According to PBEsol, the (10-10) facet of rhombohedral MgAg intermetallic (No. 166) (film 4.3 angstroms in thickness) has an electron work function of 3.78 eV.

At the WC level, a film with its surfaces parallel to the (100) planes of palladium indium antimonide Pd2InSb (thickness t ≈ 8 Å (ordered-cell indices), Au substitution at the outermost In sites) shows an electron work function of 5.04 eV.